| crystal | symmetry | method | remark | result |
|---|---|---|---|---|
| iron trigallide | P42/mnm, no. 136 | r2SCAN meta-GGA | - | conduction band edge slope dE_c/dT at 300 K with fixed lattice parameters -0.22 meV/K; fixed-lattice zero-point renormalisation of the conduction band edge -37 meV; phonon-induced CBM shift at T = 300 K in a fixed cell -84 meV |
| Nb4 Ni1 P1 | P4/mcc, no. 124 | r2SCAN meta-GGA | - | ωp (E ∥ a) 2.6 eV; ħω_p,c 3.6 eV |
| defect chalcopyrite HgAl2S4 | - | r2SCAN meta-GGA | - | largest linear electro-optic coefficient 5.31 pm/V; largest product of the cubed refractive index and the Pockels coefficient 64.1 pm/V; highest n³r normalized by the relative permittivity in the field direction 6.52 pm/V |
| O3 Pt1 Sr2 | Immm, no. 71 | r²SCAN + spin-orbit coupling | The undoped crystal's own electrons and holes change the coefficient by 10 μV/K or more up to 10¹⁹ per cm³ at 600 K and up to 10²⁰ at 900 K, and the second set's often at heavier doping and lower temperature too. Those values, of which some even have their sign reversed, hang on the gap, and on giving electrons and holes the same relaxation time. r2SCAN usually makes a gap too narrow. HSE06 gives these bands a gap of 1.98 eV | intrinsic carrier density at 600 K 1.2e+18 per cm³; intrinsic carrier density at 900 K 1.4e+19 per cm³ |